transition-state theory on r²SCAN+rVV10 gives the reaction O-H* + Cu(dmap)2 → O-Cu(dmap)* + Hdmap (Cu(dmap)2 = bis(1-dimethylamino-2-propoxo)copper) at a full inhibitor layer of (dimethylamino)trimethylsilane (bound by SiMe3(NMe2) + H* → SiC3H9* + C2H7N; 2.8 per nm²) on amorphous SiO2 with 4.1 OH per nm² (1.45 nm² cell, gas at 10 Pa) (remark: not checked against measurements; crowded by its periodic images; one patch of a glass that a learned potential made; the slab has a lower form; with estimated vibrations) a log10 of the net rate per site in s⁻¹ at 150 °C, for this reaction in the absence of competing ones of -21.5, a log10 of the net rate per site in s⁻¹ at 250 °C, for this reaction in the absence of competing ones of -18.4 and a log10 of the net rate per site in s⁻¹ at 350 °C, for this reaction in the absence of competing ones of -16.3.
transition-state theory on rev-vdW-DF2//r²SCAN+rVV10 predicts that the reaction RuO4 → RuO3* + O* on clean (10-10) facet of Ru (0.92 nm² slab cell, gas phase at 10 Pa) (remark: this method missed its lab check on sticking probabilities; a higher saddle may lie on the way; its electronic state is in doubt; other bonds change too; r2SCAN+rVV10's magnetism here may be an artefact) has a log10 of the backward rate constant (s⁻¹) at 250 °C of 10.0.